Calculated properties

Task: estimate the PBEsol on rescaled r2SCAN geometries result for the point defect O(i) in divanadium nitride (P-31m) (P_H2O = P_H2 = 1 bar, solid solution only, compounds not considered) (remark: not checked against measurements).
Answer: log10 of the solubility in O atoms per host atom (100 °C) -3.6, log10 of the solubility in O atoms per host atom (400 °C) -3.0 and log10 of the solubility in O atoms per host atom (800 °C) -2.6

Task: estimate the r²SCAN result for an added chlorine atom in amorphous Ta75Si25 (one cell, lowest-energy site, Ta neighbor distances 2.39, 2.44, 2.51, 2.51, 2.60, 2.80 Å) (remark: a most stable site has a host atom moved to another place, and a lower one may have been missed; a learned potential made the glass).
Answer: vibrational frequency of Cl in the fixed host (lowest of three modes) 219 cm⁻¹, vibrational frequency of Cl in the fixed host (middle of three modes) 240 cm⁻¹ and vibrational frequency of Cl in the fixed host (highest of three modes) 342 cm⁻¹

Q: What does r2SCAN + T-matrix and Boltzmann transport give for the point defect Be(Ga) in IGZO (R3m) (ordered approximant, 1e20 defects/cc, each with charge +1, excl. free-carrier scattering, directional avg.) (remark: this method missed its lab check on dopants that give free carriers; the defect's scattering is probably a little low; the real, disordered material conducts heat much less well; probably a little high, from the phonon mesh)?
A: The reduction of the lattice thermal conductivity at 300 K is 25 % and the added thermal resistivity at 300 K is 14 m K/kW.

Task: estimate the r²SCAN result for a regular As-As bond with added H and F near the interface of Al2O3 on As-terminated In0.5Ga0.5As(001) (1.2 Å below the upper Al2O3/As-terminated In0.5Ga0.5As(001) interface (interface 1), in the In0.5Ga0.5As) (remark: one site in one model; includes a wider rearrangement of the stack; not checked against measurements).
Answer: passivation reaction energy (negative if exothermic) exchanging atoms with H2 molecules and F2 molecules (Fermi level at mid-gap of In0.5Ga0.5As) -4.58 eV and passivation reaction energy (negative if exothermic) from HF (Fermi level at mid-gap of In0.5Ga0.5As) -1.76 eV